When monoclinic NiCo2Pd [P2_1/m, no. 11] ((100)-plane biaxial strain: +1%) is calculated with PBEsol, the unit-cell edge length a is 5.055 Å, the unit-cell parameter b is 2.595 Å, the length of lattice vector c is 7.134 Å, the calculated density is 10.04 g/cc, the average nearest-neighbor distance ⟨d_NN⟩ is 2.447 Å and the smallest first-neighbour distance of nickel is 2.489 Å.